Computed values

Within EAM (force field), MgAgCu2 (No. 139) (remark: without LO-TO splitting) is found to have a top optical phonon of 312 cm⁻¹.
Within SevenNet-l3i5 (machine-learned potential), RhGeO4 (No. 65) (remark: without LO-TO splitting) is found to have a top optical phonon of 769 cm⁻¹.
Within PET-OMAD-S (machine-learned potential), ZrTa3Ga2 (No. 42) (remark: without LO-TO splitting) is found to have a top optical phonon of 282 cm⁻¹.
Zr2TiS4Se2 (No. 8) was studied in PET-OMat-S+D3(BJ) (machine-learned potential) (remark: without LO-TO splitting), where its top optical phonon equals 336 cm⁻¹.
ordered In0.6Al0.4P0.2Sb0.8 (No. 160) was studied in PET-MAD-S 1.6 (machine-learned potential) (remark: without LO-TO splitting), where its top optical phonon equals 409 cm⁻¹.
Mo2RhNi (No. 139) was studied in LDA (remark: without LO-TO splitting), where its top optical phonon equals 230 cm⁻¹.
BaZn2Al (R-3m) was studied in PBEsol (remark: without LO-TO splitting), where its top optical phonon equals 286 cm⁻¹.
Within PET-OMat-S (machine-learned potential), VCrRuGa (No. 216) (remark: without LO-TO splitting) is found to have a top optical phonon of 255 cm⁻¹.
TaNbVW (No. 216) was studied in PBEsol (remark: without LO-TO splitting), where its top optical phonon equals 248 cm⁻¹.
ordered BiSbSe1.5Te1.5 (No. 10) was studied in rVV10 (remark: without LO-TO splitting), where its top optical phonon equals 162 cm⁻¹.
Within MACE-MPA-0 (machine-learned potential), Pt6Cu5Al (No. 65) (remark: without LO-TO splitting) is found to have a top optical phonon of 273 cm⁻¹.
Within PBEsol, Rh2Zn (No. 139) (remark: without LO-TO splitting) is found to have a top optical phonon of 226 cm⁻¹.
ordered Mg0.4Cd0.2Zn0.4Se (No. 44) was studied in PBEsol (remark: without LO-TO splitting), where its top optical phonon equals 303 cm⁻¹.
Cu2ZnSiO4 (No. 12) was studied in SevenNet-0+D3(BJ) (machine-learned potential) (remark: without LO-TO splitting), where its top optical phonon equals 774 cm⁻¹.
MgCrO3 (No. 148) was studied in PBEsol (remark: without LO-TO splitting), where its top optical phonon equals 656 cm⁻¹.
Ba2CuZn (P63/mmc) was studied in PBEsol (remark: without LO-TO splitting), where its top optical phonon equals 154 cm⁻¹.
Within EAM (force field), Pt5PdCu4 (No. 123) (remark: without LO-TO splitting) is found to have a top optical phonon of 235 cm⁻¹.
Within PET-OMAD-S (machine-learned potential), La2Y3 (R-3m) (remark: without LO-TO splitting) is found to have a top optical phonon of 113 cm⁻¹.
Within PET-OMAD-S (machine-learned potential), Hf4C2AsSe (No. 187) (remark: without LO-TO splitting) is found to have a top optical phonon of 553 cm⁻¹.
Hf3TaMn4 (No. 123) was studied in r²SCAN (remark: doubtful; without LO-TO splitting), where its top optical phonon equals 270 cm⁻¹.
SrCa2Pd2 (No. 127) was studied in PBEsol (remark: without LO-TO splitting), where its top optical phonon equals 192 cm⁻¹.
Within BLYP, Cs3H2F (No. 71) (remark: without LO-TO splitting) is found to have a top optical phonon of 573 cm⁻¹.
Within SevenNet-0 (machine-learned potential), ordered Cs0.5Rb0.5YSe2 (No. 187) (remark: without LO-TO splitting) is found to have a top optical phonon of 196 cm⁻¹.
Within MEAM (force field), Pt3Cu4 (No. 139) (remark: without LO-TO splitting) is found to have a top optical phonon of 199 cm⁻¹.
CuAl5 (No. 47) was studied in MACE-MPA-0 (machine-learned potential) (remark: without LO-TO splitting), where its top optical phonon equals 286 cm⁻¹.
MgNbCo2 (No. 123) was studied in SevenNet-l3i5 (machine-learned potential) (remark: without LO-TO splitting), where its top optical phonon equals 272 cm⁻¹.
Sr2ScO3Cl (No. 129) was studied in MACE-MPA-0 (machine-learned potential) (remark: without LO-TO splitting), where its top optical phonon equals 646 cm⁻¹.
Within SevenNet-0 (machine-learned potential), Fe2NiGa (F-43m) (remark: without LO-TO splitting) is found to have a top optical phonon of 208 cm⁻¹.
TiTaMo3 (Fmm2) was studied in PBEsol (remark: without LO-TO splitting), where its top optical phonon equals 248 cm⁻¹.
RbAgS3 (No. 15) was studied in PBEsol (remark: without LO-TO splitting), where its top optical phonon equals 407 cm⁻¹.
Within MACE-MPA-0 (machine-learned potential), V2Pt3Pd (No. 65) (remark: without LO-TO splitting) is found to have a top optical phonon of 211 cm⁻¹.
PtAuAgZn (No. 99) was studied in PBEsol (remark: without LO-TO splitting), where its top optical phonon equals 206 cm⁻¹.